Al(Me-amd)Cl2 adsorbed on Al-terminated RuAl(100), Me-amd: N,N'-dimethylacetamidinate by rev-vdW-DF2 (remark: this method missed its lab check) => adsorption energy (negative values indicate binding) -2.37 eV, E<sub>form</sub> (ref. Al(s), CH<sub>4</sub>(g), NH<sub>3</sub>(g), HCl(g), H<sub>2</sub>(g)) -1.42 eV
non-defect Si–Si bond near the interface of Si(001) covered by Si<sub>4</sub>O<sub>5</sub>N<sub>2</sub>, 1.0 Å into the Si from interface 1, total charge 0, reaction: Si-Si + H2O → Si-OH + H-Si by r2SCAN+rVV10 (remark: one path at one site in one model; not checked against measurements) => activation barrier in the forward direction 2.07 eV, E<sub>TS</sub> − E<sub>FS</sub> 1.83 eV, reaction energy (negative = exothermic) 0.24 eV
4H-carborundum (space group No. 186), Ni substituting for Si, 4H polytype, charge -1, spin 3/2, on the hexagonal site of Si, about C3v symmetry, nucleus: Si with 4 C at 1.85 to 1.90 Å, 3.08 Å from the atom with the most spin, mean of 3 alike by PBEsol on HSE06 geometries => spin density integrated over the atom's Voronoi cell 0.019 electrons
AlN (space group P63mc), wurtzite structure, in compression along [0001], other stresses relaxed by r²SCAN => Young's modulus E in the linear elastic regime 346 GPa